First-principles data

Within DFT (r2SCAN), Sr2AuZn (P21/m) (+1.5% biaxial strain in the (001) plane, other dimensions held) is found to have a density of states N(E) averaged over approximately EF ± 0.2 eV of 0.702 states/eV per atom, a strain energy per atom of 2.839 meV atom⁻¹ and an average in-plane stress (tensile positive) of 1.049 GPa.

Within hybrid DFT (HSE06), TiVSTe3 (P3m1) (remark: doubtful: it includes the strain energy of another functional's geometry) is found to have a formation enthalpy of -0.82 eV atom⁻¹.

Within WC, Au1 Ga4 Pd1 Ti2 (#38) is found to have a density of states N(E) averaged over approximately EF ± 0.2 eV of 0.730 states/eV per atom.

Within DFT (PBEsol), B2 Ni3 Y1 (#191) (on the lattice of YRh3B2) is found to have a K0 of 88 GPa.

Within DFT (r2SCAN), Be1 In2 N4 Si1 (#121) is found to have a theoretical density of 5.732 g/cm^3, a mean nearest-neighbour distance of 1.878 angstrom, a lattice constant a of 4.493 angstrom, a lattice parameter c of 9.263 angstrom and an average distance from the In site to its 4 nearest neighbors of 2.128 angstrom.

Within DFT (PBEsol), Ni1 Rh5 (#123) is found to have a mean atomic volume of 13.0 Å³ per atom.

C4 Ge2 Sn3 V3 (#25) was studied in SevenNet-0 (machine-learned potential), where its formation enthalpy equals 0.41 eV atom⁻¹.

Ti (titanium) (#227) was studied in DFT (r2SCAN), where its elastic modulus C44 equals 36.52 GPa, its largest atomic spin magnetic moment equals 0.975 μ_B, its Poisson's ratio from the Hill-averaged bulk and shear moduli equals 0.334, its longitudinal sound speed in the polycrystalline material equals 5.836 km s⁻¹, its polycrystalline transverse sound velocity equals 2.914 km s⁻¹ and its ΘD (elastic) equals 370.4 K. When Ti (P63/mmc) is measured, the longitudinal speed of sound is 6100 m/s (298 K) and the transverse speed of sound is 3.125 km/s (298 K). When Ti (alpha, hcp, P63/mmc) is measured, the Poisson's ratio is 0.33 (commercially pure). When Ti (hexagonal, P63/mmc) is measured, the Debye temperature is 426 K (approximate).

Within DFT (PBEsol), TiCu3 (Pm-3m) is found to have a minimum optical phonon frequency ω_min at the Γ point (imaginary modes negative) of 138.4 cm-1.

Cu3 V1 (#221) was studied in PET-OMat-S (machine-learned potential), where its K0 equals 113 GPa.

Li2CN2 (I4/mmm) was studied in TPSS, where its electron effective mass equals 0.77 m_0.

Au3 Cu1 (#221) was studied in DFT (PBEsol), where its computed electronic band gap equals 0.00 eV. Measurements on it find a band gap of 0 eV (ordered L1_2, metallic, no gap).

Within DFT (PBEsol), PtBi2SnO6 (R3) (on the lattice of PtIn2SnO6) is found to have a computed electronic band gap of 0.00 eV.

ordered Mg0.5Hg0.5Se (#1) was studied in HLE17, where its computed electronic band gap equals 1.34 eV.

Within DFT (r2SCAN), Ni8B3C (P422) (+2.4% biaxial strain in the (110) plane) is found to have a computed electronic band gap of 0.00 eV.

ordered Mg0.4Zn0.6S (#44) (-0.5% uniaxial strain along [010]) was studied in hybrid DFT (HSE06), where its computed minimum direct band gap equals 3.688 eV, its strain energy per atom equals 0.146 meV atom⁻¹ and its σ (uniaxial, tension positive) equals -0.378 GPa.

Ag1 I4 Li2 Na1 (#40) was studied in hybrid DFT (HSE06), where its computed electronic band gap equals 3.89 eV.

Fe1 In2 Yb1 (#63) was studied in MACE-MPA-0 (machine-learned potential), where its K0 equals 54 GPa.

Within r2SCAN+rVV10, Pb2SeTe (Pmn21) is found to have a formation enthalpy of -0.56 eV atom⁻¹.

ScCr2Ge2 (I4/mmm) was studied in PBEsol+DMFT, where its largest screened d-shell local moment in the paramagnetic phase equals 2.798 μ_B and its largest instantaneous d-shell magnetic moment equals 3.270 μ_B.

Within hybrid DFT (HSE06), Ca1 Cd1 Mo2 O8 (#82) is found to have an electron effective mass of 1.22 m_0.

Ca2 Lu1 O6 Ru1 (#12) was studied in DFT (PBEsol), where its mean atomic volume equals 12.5 Å³ per atom.

Al2 Cu1 Ti2 (#107) (+1% biaxial strain in the (001) plane) was studied in vdW-DF3-opt1, where its density of states N(E) averaged over approximately EF ± 0.2 eV equals 0.666 states/eV per atom.

Within rSCAN, Au4 Co1 S7 Sn2 (#5) (remark: not the ground state; doubtful: it includes the strain energy of another functional's geometry) is found to have a formation enthalpy of -0.24 eV atom⁻¹.